Crystal & Space group & Method & Result \\
\hline
Y2ScCu4Si4 & Immm & r²SCAN & C44 82.0 GPa; C55 84.1 GPa; C66 97.8 GPa \\
Lu3 O6 Sc1 & R$\bar{3}$ & r²SCAN & C15 9.6 GPa \\